DFT results

| Crystal | Case | Theory | Remark | Result |
|---|---|---|---|---|
| hexagonal gallium(III) nitride | Mn$_\text{Ga}$-B$_\text{Ga}$ pair, most stable configuration of each charge state | r²SCAN | not checked against measurements | transition level above valence band (0/-1) 1.51 eV; pressure coefficient of the transition level's height above the valence band (0/-1) 17 meV/GPa; pressure coefficient of the transition level's depth below the conduction band (0/-1) 19 meV/GPa |
| bare W(110) | N atom (in C8H24N4Ta; bonded to 2 C and Ta) of the adsorbed product of the step Ta(NMe2)5 → Ta(NMe2)4* + NMe2*, coverage 0.88 per nm² | PBEsol ΔSCF on r²SCAN+rVV10 geometries | its lab check passed, but had no case like this; the product may have lower forms; the hole is probably overscreened in this small cell; a charge-transfer final state, so the main line may lie higher | core-level N 1s binding energy (from the Fermi level, calibrated to one measured line) 398.73 eV |
| H$_{3}$O⁺-mediated In–N bond hydrolysis in InF$_{2}$(H$_{2}$O)–NHIn(OH)$_{2}$(H$_{2}$O) (InN cluster model) in aqueous solution | 3 additional explicit water molecules, 1 M etchant, hydrolysis | ωB97M-V/C-PCM//B3LYP-D4 | this method missed its lab check; includes the metal's uptake of water; the metal may hold too few waters; forms with a further bridge, which can be much lower, were left out | Gibbs energy of the reactant complex relative to the separated reactants (25 °C) -100.5 kJ/mol; Gibbs energy of the transition state relative to the separated reactants (In-N breaks and H transfer, 25 °C) -30.5 kJ/mol; Gibbs energy of the product complex relative to the separated reactants (25 °C) -102.4 kJ/mol |
| α-cristobalite SiO2(101) with 4.9 single silanols per nm² | band of the Si-O stretch of OH bonded to Hf and Si (mixed with the bend of OH bonded to Si; motion of the slab's own bonds; 2 modes per cell) at the reacting site after the step O-HfCl3* + H2 → O-HfHCl2* + HCl (earlier: HfCl4 binds at O-H and loses Cl as HCl), 1.6 nm² cell | PBEsol | not checked against measurements; the product may have lower forms; less sure, as it couples to atoms that were held; rough, from few k-points | infrared intensity (per cell, summed over both in-plane directions) 750 km/mol |
| initially bare 4H-SiC(11-20), after adsorbing 29.8 F per nm² | removal of one surface atom as CF4(g), 1.07 nm² cell | rev-vdW-DF2//r²SCAN+rVV10 | not checked against measurements; a rebuilt layer, which a real surface needn't reach; an upper bound; not fully relaxed | removal energy (at the easiest site found, with any ligands taken from the surface) 8.01 eV |
| clean Ru(0001) | band of the bend of SiH bonded to three Ru (2 modes per cell) at the reacting site before the step SiH2* → SiH* + H* (earlier: SiH4 dissociates at its bond to H, then the fragment gives H to the face), slab model with a cell area of 1.0 nm² | rev-vdW-DF2 | not checked against measurements; one H had left the Si atom beforehand, which the equation doesn't show | infrared intensity (per cell, field normal to the surface) 0.0 km/mol |
| dissociation of adsorbed CH$_{3}$CHCH$_{2}$ into adsorbed CH$_{2}$CHCH$_{2}$ and adsorbed H on the Si-terminated (011) surface of IrSi (b < a < c setting) precovered with 15.3 Si per nm² | periodic surface cell of 1.57 square nanometres | optB88-vdW//rev-vdW-DF2 | the same calculation in rev-vdW-DF2 missed its lab check on clean surfaces' barriers; the surface itself rearranges; an adsorbed state may be short-lived; the barrier may be too high, as the path starts above the reactants' lowest state; the layer is metastable | reverse activation barrier from the separately adsorbed products 1.80 eV |
| (0001) surface of β-Si$_{3}$N$_{4}$ covered with NH$_{2}$ (6.0 nm⁻²) and NH (6.0 nm⁻²) | reaction N-H* + N-Sn(NMe2)3* → (N)2Sn(NMe2)2* + HNMe2 (later ligand exchange; following N-H* + Sn(NMe2)4 → N-Sn(NMe2)3* + HNMe2; the grafted Sn is bonded to one NH of the surface), computational cell spanning 1.50 nm^2 | r²SCAN+rVV10 | may be largely strain | highest occupied level of the slab (after the step, with any gaseous product gone, relative to vacuum) -4.37 eV; lowest unoccupied level of the slab (after the step, with any gaseous product gone, relative to vacuum) -0.78 eV; change in the cell's outward dipole (after the step, with any gaseous product gone, from the surface before the step) -0.08 e Å |